| Crystal | Symmetry | Case | Method | Remark | Energy of formation [eV per atom] |
|---|---|---|---|---|---|
| MoRuSi | Pnma, orthorhombic | - | PET-MAD-S 1.6 (machine-learned potential) | - | -0.37 |
| ZrTiTe2 | P-6m2, hexagonal | superlattice period 1 + 1 | PET-MAD-S 1.6 (machine-learned potential) | - | -0.89 |
| Rb2InGaAs2H2 | P3m1, trigonal | superlattice period 1 + 1 | r²SCAN | - | -0.46 |
| FeIr3 | Pm-3m, cubic | - | SCAN | not the ground state; doubtful: it includes the strain energy of another functional's geometry | 0.06 |
| BaSrCa2Ag2 | Amm2, orthorhombic | superlattice period 1 + 1 | r²SCAN | - | -0.15 |
| V2Ru4ZnSi | P4/mmm, tetragonal | superlattice period 1 + 1 | PET-OMat-S (machine-learned potential) | - | -0.44 |
| Co2CuSn | Amm2, orthorhombic | - | GGA-PBEsol | - | 0.05 |
| CrFe2Ru | I-4m2, tetragonal | - | OFR2 | doubtful: it includes the strain energy of another functional's geometry | 0.16 |
| PtCo4 | I4/m, tetragonal | - | GGA-PBEsol | - | -0.03 |
| YSn | Cmcm | - | PET-MAD-S 1.6 (machine-learned potential) | - | -0.87 |
| CsRbMgCdSb2 | Pm, monoclinic | superlattice period 2 + 2 | GGA-PBEsol | - | -0.50 |
| MnRh | Pm-3m | - | HSE | doubtful: it includes the strain energy of another functional's geometry | -0.46 |
| Zr3In | Pm-3n, cubic | - | GGA-PBEsol | - | -0.28 |
| chalcopyrite MgSiAs2 | - | - | r2SCAN+D4 | - | -0.42 |
| ZrTaSiGe3 | Pmm2 | 2 + 2 superlattice | GGA-PBEsol | - | -0.37 |
| VIr3 | Pm-3m | - | MACE-MPA-0 (machine-learned potential) | - | -0.47 |
| WMoRuRh | P4mm, tetragonal | superlattice period 1 + 1 | GGA-PBEsol | - | -0.08 |
| MnRu2Sb | P4/mmm, tetragonal | - | r²SCAN | doubtful: it includes the strain energy of another functional's geometry | -0.15 |
| HfNb2N | P4/nmm | - | HSE | - | -0.85 |
| AgAuAl2 | Pm | 1 + 1 superlattice | r²SCAN | - | -0.21 |
| PdPtSi | P4/mmm, tetragonal | superlattice period 2 + 2 | GGA-PBEsol | - | -0.71 |
| Sn4S4Se3Te | P3m1, trigonal | - | rev-vdW-DF2 | - | -0.37 |
| MgAlY6C2 | P4/mmm, tetragonal | superlattice period 1 + 1 | BLYP | doubtful: it includes the strain energy of another functional's geometry | -0.44 |
| MnFe2Si | Fm-3m, cubic | - | rMS-RPBEl | doubtful: it includes the strain energy of another functional's geometry | -0.34 |